Computed values

[r²SCAN on r²SCAN+rVV10 geometries] hydrogenated amorphous silicon carbonitride (SiCN:H) with 39% H (modelled as Si36N22C28H54), one He atom, at one cell's lowest site, centred 2.68 Å from the nearest atom of the undisturbed glass, closest contact He to H 2.68 Å (remark: not checked against measurements; the glass is a bond-switching model): dissolution energy (referenced to the free gas, negative if favorable) = 0.00 eV
[PBEsol on r²SCAN geometries] tantalum carbide (TaC) (Fm3̄m, cubic), point defect Geᵢ (remark: not checked against measurements; it pushes an atom of C off its site): dissolution energy of Ge, referenced to bulk Ge = 8.94 eV
[r²SCAN] tungsten silicide (WSi₂) (I4/mmm, tetragonal), V_Si–B complex, B next to 5 Si and 5 W, including the vacancy's formation, B taken from B2H6 with release of H2, removed Si referred to the pure element (remark: not checked against measurements; vacancy energies converge slowly with the cell's size in this crystal): dissolution energy neglecting zero-point vibrations = 1.58 eV, ZPE-corrected solution energy = 1.19 eV
[r²SCAN] intermetallic ScAl (Pm3̄m, cubic), V_Al–Cl complex, Cl next to 1 Al and 4 Sc, including the vacancy's formation, Cl taken from HCl with release of H2, removed Al referred to the pure element (remark: not checked against measurements): dissolution energy neglecting zero-point vibrations = 1.17 eV, ZPE-corrected solution energy = 1.17 eV
[r²SCAN] Hf (P6₃/mmc, hexagonal), point defect Ruᵢ (remark: not checked against measurements): dissolution energy of Ru, referenced to bulk Ru = 1.49 eV
[PBEsol on r²SCAN geometries] Al interstitial in a-LaAlO₃, charge +3, Fermi level at mid-gap, mean over cells' lowest sites (remark: not checked against measurements; a learned potential made the glass): E_sol (ref. bulk Al) = -2.91 eV, solution energy relative to a free Al atom = -6.72 eV
[r²SCAN+rVV10 on r²SCAN geometries] additional ruthenium atom in an amorphous SiOCN matrix containing 11% hydrogen, charge 0, mean over cells' lowest sites (remark: not checked against measurements; the glass is a bond-switching model): E_sol (ref. bulk Ru) = 2.99 eV, solution energy relative to a free Ru atom = -3.68 eV
[r²SCAN+rVV10 on r²SCAN geometries] indium interstitial in hydrogenated silicon nitride glass (SiN:H), 20 at.% hydrogen, charge 0, mean over cells' lowest sites (remark: not checked against measurements; the glass is a bond-switching model; the guest binds to a flaw of the glass in some cells): E_sol (ref. bulk In) = 1.65 eV, solution energy relative to a free In atom = -0.99 eV
[optB86b-vdW on r²SCAN geometries] Rh (Fm-3m), Cu on Rh's site (remark: not checked against measurements): dissolution energy of Cu, referenced to bulk Cu = 0.36 eV
[PBE0-D3(BJ) on r²SCAN+rVV10 geometries] amorphous silicon oxycarbide with 9% C and no H (modelled as Si42C10O64), one HCl molecule, at one cell's lowest site, centred 3.29 Å from the nearest atom of the undisturbed glass, closest contact H to O 2.17 Å (remark: not checked against measurements; the glass is a bond-switching model; for the intact gas, which may also react with the glass): dissolution energy (referenced to the free gas, negative if favorable) = -0.48 eV
[PBE0-D3(BJ) on r²SCAN+rVV10 geometries] amorphous HfO₂ network, one H2O molecule, at one cell's lowest site, centred 0.93 Å from the nearest atom of the undisturbed glass, closest contact H to O 1.51 Å (remark: not checked against measurements; a learned potential made the glass; bonds of the glass change; for the intact gas, which may also react with the glass): dissolution energy (referenced to the free gas, negative if favorable) = -0.39 eV
[rev-vdW-DF2 on r²SCAN+rVV10 geometries] amorphous SiO_x (x = 1.5) in a supercell of composition Si₄₄O₆₆, one H2 molecule, at one cell's lowest site, centred 2.94 Å from the nearest atom of the undisturbed glass, closest contact H to O 2.70 Å (remark: not checked against measurements; the glass is a bond-switching model): dissolution energy (referenced to the free gas, negative if favorable) = -0.14 eV
[optB86b-vdW on r²SCAN geometries] CuAl2 (I4/mcm), In on Cu's site, rich limits set by the pure elements or spontaneous vacancies, ignoring other compounds (remark: not checked against measurements): solution energy of In under Cu-rich conditions, relative to bulk In = 1.83 eV, solution energy of In under Al-rich conditions, relative to bulk In = 1.35 eV
[HSE06 on r²SCAN geometries] extra Bi atom in amorphous fluorosilicate glass (SiOF) with 7% F, charge +2, Fermi level at mid-gap, mean over cells' lowest sites (remark: not checked against measurements; the glass is a bond-switching model): solution energy relative to a free Bi atom = 1.68 eV
[PBEsol on r²SCAN geometries] an extra Ru atom in borosilicate glass with four B to 15 Si, charge 0, mean over cells' lowest sites (remark: not checked against measurements; the glass is a bond-switching model): E_sol (ref. bulk Ru) = 5.80 eV, solution energy relative to a free Ru atom = -1.96 eV
[r²SCAN] TaN (P-6m2), Cu on Ta's site (remark: not checked against measurements): solution energy of Cu relative to bulk Cu and bulk Ta = 4.19 eV
[HSE06 on r²SCAN geometries] Rb dissolved interstitially in low-k organosilicate glass (SiCOH) with two CH3 groups for every three Si, charge +1, Fermi level at mid-gap, mean over cells' lowest sites (remark: not checked against measurements; the glass is a bond-switching model): solution energy relative to a free Rb atom = -2.82 eV
[optB86b-vdW on r²SCAN geometries] titanium carbide (TiC) (Fm3̄m, cubic), point defect Si_C (remark: not checked against measurements): heat of solution of silicon (references: bulk Si, diamond-phase carbon) = 3.28 eV
[RPBE] Co (Fm3̄m, cubic), vacancy-trapped oxygen, ferromagnetic, O next to 5 Co, including the vacancy's formation, O taken from H2O with release of H2 (remark: not checked against measurements): dissolution energy neglecting zero-point vibrations = 3.24 eV, ZPE-corrected solution energy = 3.02 eV
[RPBE on r²SCAN geometries] niobium carbide (NbC) (Fm3̄m, cubic), point defect Ru_Nb (remark: not checked against measurements; the ideal crystal is unstable in this method): solution energy of Ru relative to bulk Ru and bulk Nb = 3.12 eV
[RPBE on rescaled r²SCAN geometries] tantalum boride (TaB₂) (P6/mmm, hexagonal), point defect Hᵢ, most stable site, H next to 2 B and 3 Ta, H taken from H2 gas (remark: not checked against measurements; the real crystal is probably full of vacancies, unlike this ideal one): dissolution energy neglecting zero-point vibrations = 2.67 eV, E_sol incl. r2SCAN ZPE = 2.76 eV
[r²SCAN+rVV10 on r²SCAN geometries] one Sb interstitial in porous carbon-doped oxide (SiCOH) with a methyl-to-Si ratio of 2/3, charge +2, Fermi level at mid-gap, mean over cells' lowest sites (remark: not checked against measurements; the glass is a bond-switching model): E_sol (ref. bulk Sb) = 5.63 eV, solution energy relative to a free Sb atom = 2.84 eV
[r²SCAN+rVV10 on rescaled r²SCAN geometries] palladium silicide (Pd₂Si) (P6̄2m, hexagonal), V_Pd–H complex, the lowest of the inequivalent Pd sites, H next to 2 Pd, including the vacancy's formation, H taken from H2 gas, removed Pd referred to the pure element (remark: not checked against measurements): dissolution energy neglecting zero-point vibrations = 1.99 eV, E_sol incl. r2SCAN ZPE = 2.02 eV
[PBE0-D3(BJ) on r²SCAN+rVV10 geometries] hydrogenated amorphous silicon nitride (SiN:H) with 20% H (modelled as Si44N62H26), one H2O molecule, at one cell's lowest site, centred 2.05 Å from the nearest atom of the undisturbed glass, closest contact H to N 1.86 Å (remark: not checked against measurements; the glass is a bond-switching model; for the intact gas, which may also react with the glass): dissolution energy (referenced to the free gas, negative if favorable) = -0.77 eV
[RPBE on r²SCAN geometries] titanium nitride (TiN) (Fm3̄m, cubic), point defect Ru_Ti, rich limits set by the pure elements or spontaneous vacancies, ignoring other compounds (remark: not checked against measurements): solution energy of Ru under Ti-rich conditions, relative to bulk Ru = 3.78 eV, solution energy of Ru under N-rich conditions, relative to bulk Ru = 2.02 eV
[r²SCAN] Na interstitial in a-Si₄O₅N₂, charge 0, mean over cells' lowest sites (remark: not checked against measurements; a learned potential made the glass; charge or spin leaves the guest in some cells): E_sol (ref. bulk Na) = -1.07 eV, solution energy relative to a free Na atom = -2.15 eV
[RPBE on r²SCAN geometries] titanium silicide (TiSi₂) (Fddd, orthorhombic), point defect Rh_Si (remark: not checked against measurements): solution energy of Rh relative to bulk Rh and bulk Si = 0.81 eV
[RPBE on r²SCAN geometries] intermetallic RuAl (Pm3̄m, cubic), point defect Co_Al (remark: not checked against measurements): solution energy of Co relative to bulk Co and bulk Al = 1.93 eV
[HSE06 on r²SCAN geometries] Rh interstitial in a-HfO₂, charge +2, Fermi level at mid-gap, mean over cells' lowest sites (remark: not checked against measurements; a learned potential made the glass; the glass settled further in some cells): solution energy relative to a free Rh atom = -2.43 eV
[optB86b-vdW on r²SCAN geometries] Nb2N (P-31m), interstitial Ru (remark: not checked against measurements; a lower, disordered structure isn't counted): dissolution energy of Ru, referenced to bulk Ru = 5.84 eV
[r²SCAN+rVV10] amorphous Si₃₆F₈O₆₈ representing fluorosilicate glass (SiOF) with 7 at.% F, one HF molecule, at one cell's lowest site, centred 2.54 Å from the nearest atom of the undisturbed glass, closest contact H to F 1.69 Å (remark: not checked against measurements; the glass is a bond-switching model): dissolution energy (referenced to the free gas, negative if favorable) = -0.48 eV, E_sol(with ZPE) − E_sol(without ZPE) = 0.07 eV
[r²SCAN] Pt interstitial in a-Ta₄N₅, relaxed from the largest voids, mean over sites (remark: not checked against measurements; a learned potential made the glass): E_sol (ref. bulk Pt) = 0.09 eV